crystal & space group & case & theory & remark & DOS within ~0.2 eV of E_F [states/eV per atom] \\
\hline
BaSr2Ag6(10-10) & P6/mmm & 14.2 Å slab & HSE & doubtful & 0.297 \\
LaIr2GeSi & I4mm & (100) surface, 4.1 Å film & GGA-PBEsol & - & 0.517 \\
Y6Ga2Al(10-10) & P-62m & 20.2 Å slab & HSE12s & - & 1.027 \\
Ni2AuZn & Pmmn & (100) surface, 6.4 Å film & HSE & - & 0.405 \\
fcc Ir(311) & - & 6.9 Å slab & HSE03 & - & 0.982 \\
ZrTiSe4 & C2/m & - & rev-vdW-DF2 & - & 0.194 \\
La2IrRhB2N2(001) & P-4m2 & 22.5 Å slab & GGA-PBEsol & - & 0.256 \\
Ba4PoI4 & C2/m & - & r2SCAN+SOC & - & 0.442 \\